First-principles data

formula; space group; functional; bare Drude plasma energy [eV]; lowest bulk plasmon energy [eV]; Q_LSP (−ε′/ε″) at 633 nm; solar absorptivity of the opaque material [%]; T_vis of a 10 nm film [%]; energy width ΔE of the hyperbolic window [eV]
tetragonal Mg2SnSrZn; I4mm; r2SCAN meta-GGA; 4.27; 11.46; 0.30; 45; 26; 0.00